Calculated properties

Ni at the Σ7 (321)[-111] symmetric tilt grain boundary in bcc W, most stable interstitial site, one solute atom per 0.94 nm² by r2SCAN (remark: this method missed its lab check) => energy of the segregated solute minus that of the solute on a substitutional site in bulk W -1.09 eV